r2SCAN on r2SCAN+rVV10 geometries run on hydroxylated wurtzite ZnO(0001) surface with 5.6 OH per nm² in bridge sites, surface Zn atom (bonded to 4 O; 1.3 Å below the adsorbate-free surface's top heavy atom) beside intact adsorbed trisilylamine, adsorbate coverage of 0.92 per nm² (remark: the slab has an unscreened polarization field; at best metastable, as a reacted form is lower; a bond of the surface opens) finished: Bader charge of Zn (ground state) = 1.29 e, Bader charge of Zn (with the core hole, counting its charge) = 1.88 e
r2SCAN run on zinc interstitial in amorphous WO3, net charge +2, mean of the cells (remark: a learned potential made the glass) finished: Bader charge of Zn (at the start of migration) = 1.46 e, net spin moment (at the start of migration) = 0.0 μB, distance from Zn to its nearest atom (at the start of migration) = 1.92 Å, strain energy of the glass (at the start of migration) = 1.46 eV